Compound	Space group	Functional	Result
trigonal barium strontium sulfide Ba2SrS3	#164	r2SCAN+rVV10	C11 84.0 GPa; C12 26.3 GPa; C13 35.1 GPa; C33 78.2 GPa; C44 38.4 GPa; C14 12.2 GPa
monoclinic manganese tantalum oxide Mn2Ta2O7	#12	r2SCAN+U	C44 29.2 GPa; C55 35.7 GPa; C66 29.1 GPa; C15 3.1 GPa; C25 9.6 GPa; C35 -1.9 GPa
monoclinic cesium uranium chloride Cs3UCl6	#14	r2SCAN+U	C46 -1.6 GPa
monoclinic BiSb7Te12	#12	r2SCAN+rVV10	C11 76.0 GPa; C12 19.2 GPa; C13 18.7 GPa; C22 75.8 GPa; C23 18.7 GPa; C33 33.1 GPa
tetragonal platinum aluminum tantalum oxide PtAlTaO6	#102	r2SCAN	C11 317 GPa; C12 235 GPa; C13 167 GPa; C33 465 GPa; C44 115 GPa; C66 231 GPa
monoclinic strontium selenite (SrSeO3)	#14	r2SCAN	C11 71.7 GPa; C12 27.2 GPa; C13 26.5 GPa; C22 139 GPa; C23 29.9 GPa; C33 123 GPa
RbOH	P21/m	r2SCAN	C46 0.2 GPa
monoclinic Zr-Au compound Zr2Au	#12	r2SCAN	C11 151 GPa; C12 78.8 GPa; C13 124 GPa; C22 175 GPa; C23 103 GPa; C33 176 GPa
Sc8C2O	C2/m	r2SCAN	C44 44.3 GPa; C55 44.3 GPa; C66 55.7 GPa; C15 2.9 GPa; C25 -17.0 GPa; C35 -9.6 GPa
orthorhombic Ti-Ag-Zn compound Ti3AgZn4	#47	r2SCAN	C44 26.0 GPa; C55 94.7 GPa; C66 102 GPa
monoclinic Pt-Ag compound PtAg5	#8	r2SCAN	C46 2.0 GPa
monoclinic scandium gallium aluminum oxide ScGaAl2O6	#15	r2SCAN	C11 275 GPa; C12 106 GPa; C13 133 GPa; C22 275 GPa; C23 141 GPa; C33 359 GPa
LaSeF	P63/mmc	r2SCAN	C11 165 GPa; C12 81.3 GPa; C13 44.4 GPa; C33 119 GPa; C44 45.8 GPa
orthorhombic Sc-Zn-Ga compound Sc3ZnGa	#63	r2SCAN	C11 153 GPa; C12 61.5 GPa; C13 16.0 GPa; C22 104 GPa; C23 61.1 GPa; C33 153 GPa
cubic MnCr2Se2S2	#216	r2SCAN	C11 112 GPa; C12 62.5 GPa; C44 39.9 GPa
monoclinic NiMn(PO4)2	#11	r2SCAN+U	C46 1.5 GPa